Computed values

Q: What does SG4 give for the (11-20) facet of Ag6 O6 Te1 (R-3, rhombohedral) (film thickness 10.3 Å)?
A: The ionization potential is 4.9 eV.

Task: estimate the TASK result for Cs3 Cu2 P2 Rb1 (Pm, monoclinic).
Answer: calculated widest gap near the Fermi level 1.499 eV and calculated gap between filled and empty levels 1.499 eV